With DFT (LDA), we obtain for tetragonal SnNiCoSi in P4mm (remark: doubtful) a DOS within ~0.2 eV of EF of 0.531 states/eV per atom.
With PBEsol+D3(BJ), we obtain for a (10-10) surface slab of AlGaInAs3 (around 7 Å in thickness, indices relative to the ordered structure's axes, outermost As exchanged for Sb) an electron affinity of 3.92 eV.